DFT results

When the Si(NH<sub>2</sub>)<sub>2</sub>(OH)-NHSiH<sub>3</sub> + H2O reaction in aqueous solution (Si–N cleavage, silicon nitride cluster model) (+6 explicit H2O, pure H2O, associative) is calculated with ωB97M-V/SMD//B3LYP-D4 (remark: this method missed its lab check), the Gibbs free energy of the fifth intermediate (adduct) relative to the separated reactants at 25 °C is 12.1 kJ/mol and the ΔG of the product complex vs. separated reactants (25 °C) is -44.2 kJ/mol.